Computed values

Crystal; Space group; Method; Remark; Formation energy referenced to the Pmm2 phases of CrAlO2Cl2 and MnAlO2Cl2 [meV atom⁻¹]
MnCrAl2O4Cl4; Fmm2; DFT (LDA); doubtful: it includes the strain energy of another functional's geometry; -7.102